First-principles data

Task: estimate the DFT-PBE result for the gallium aluminum oxide GaAl3O6 in R32, rhombohedral (R32 site ordering, fraction of unlike pairs = 50%).
Answer: relative energy vs. R3 ordering 7.438 meV/atom